BiSe₂ (C2/m), 2D form, 2 layers by r2SCAN+D3(BJ) (remark: doubtful) → conduction band minimum below the vacuum level 3.82 eV
Mn₂PtNi₉ (Cmmm), neutral Pt_Ni (site 4 of 4), 24-atom cell, from the pure elements by TM (remark: doubtful: it includes the strain energy of another functional's geometry) → formation enthalpy -0.20 eV
hexagonal close-packed Al, Nb_Al, 5.56% Nb by PBEsol+DMFT → maximum long-time d-shell magnetic moment in the paramagnetic phase 0.057 μB, maximum equal-time d-shell moment 1.752 μB
Co₃PtPd₂ (100) (C2/m), 16.4 Å film by hybrid DFT (HSE06) → work function 4.42 eV